formula	space group	system	theory	remark	result
Mo$_4$TaW$_5$	P4/mmm, tetragonal	-	HSE06 hybrid DFT	doubtful	DOS near E$_F$ (about ±0.2 eV) 0.340 states/eV per atom
HfPt$_2$Se$_5$Te	P3m1, trigonal	+1.5% biaxial strain in the (0001) plane	rev-vdW-DF2	-	DOS near E$_F$ (about ±0.2 eV) 0.159 states/eV per atom
F$_6$FeIn	R$\bar{3}$m, rhombohedral	-	optPBE-vdW	not the ground state	DOS near E$_F$ (about ±0.2 eV) 0.137 states/eV per atom; spin polarization near the Fermi level 90.69 %; maximum spin magnetic moment on a single atom 4.072 Bohr magnetons
D022 Ni$_3$V	-	-	DFT-LDA	-	DOS near E$_F$ (about ±0.2 eV) 0.640 states/eV per atom; mean carrier speed at the Fermi energy 2.831 10⁵ m/s
Mn2Ni5Co	P3m1	-	r2SCAN meta-GGA	-	DOS near E$_F$ (about ±0.2 eV) 0.842 states/eV per atom; spin polarization near the Fermi level -64.71 %; maximum spin magnetic moment on a single atom 3.619 Bohr magnetons
C$_5$TaZr$_4$	I4/m, tetragonal	-	r2SCAN meta-GGA	-	DOS near E$_F$ (about ±0.2 eV) 0.180 states/eV per atom; isotropic shear modulus μ (Hill approximation) 191.7 GPa; E$_{VRH}$ 458.8 GPa; elastic stiffness constant C$_{11}$ 519.2 GPa; elastic stiffness constant C$_{12}$ 123.4 GPa; elastic stiffness constant C$_{13}$ 114.5 GPa
Al$_5$IrNi$_3$Ru	P4mm, tetragonal	+3% biaxial strain in the (001) plane, other dimensions held	SCAN	-	DOS near E$_F$ (about ±0.2 eV) 0.396 states/eV per atom
Al$_5$NiRu$_4$	C2/m, monoclinic	-1.5% uniaxial strain along [010]	HSE06 hybrid DFT	-	DOS near E$_F$ (about ±0.2 eV) 0.234 states/eV per atom; strain-induced change in total energy 3.071 meV atom⁻¹; σ (uniaxial, tension positive) -5.076 GPa